When copper substituting for lanthanum in hexagonal lanthanum(III) oxide in P-3m1, No. 164 (charge +2, spin 1, about C1 symmetry, nucleus: La with 7 O at 2.29 to 2.69 Å, 2.67 Å from the atom with the most spin) is calculated with PBEsol on HSE06 geometries (remark: a lower, rearranged state exists; the isotropic part lacks core polarization), the isotropic HFCC for lanthanum-139 is -13.3 MHz and the ¹³⁹La dipolar hyperfine term A_dip (A∥ = A_iso + 2A_dip) is 13.8 MHz.
When Pt on Ge's site in diamond-cubic Ge in Fd-3m (at the measured lattice, charge -1, spin 1/2, about Cs symmetry, nucleus: Ge with 4 Ge at 2.45 to 2.49 Å, 3.85 Å from the atom with the most spin, mean of 2 alike) is calculated with DD-PBE0 on HSE06 geometries (remark: sensitive to the k-mesh), the atomic spin population (Voronoi partitioning) is 0.018 electrons.
We ran r²SCAN+rVV10 on Pca2₁ ZrO2 with 6.25% La on cation sites, compensated by vacancies on 1.56% of O sites (+1% biaxial strain relative to the polar phase's (001) plane, lowest-energy orientation for this phase, one Zr30La2O63 SQS cell) (remark: not checked against measurements) and found that its minimum pseudocubic lattice parameter is 5.065 Å, its intermediate pseudocubic lattice constant is 5.137 Å and its longest pseudocubic axis is 5.353 Å.
When an O atom (bonded to 1 Ga and 3 Zn; 3.39 Å from the defect) at interstitial H (charge -1; as a hydroxyl; nearest metals Zn at 2.5 Å, Zn at 2.5 Å, Zn at 3.3 Å, Zn at 3.4 Å and Zn at 3.6 Å) in gallium zinc oxide (amorphous, 1 Ga per 5 Zn) is calculated with r²SCAN (remark: such values missed their lab check; a learned potential made the glass; it may ionize in a larger cell; metals trap two of the electrons, and in HSE06 such forms are almost never as stable as charge +1), the ¹⁷O quadrupolar coupling constant C_Q is 4.12 MHz and the quadrupolar asymmetry parameter ηQ is 0.52.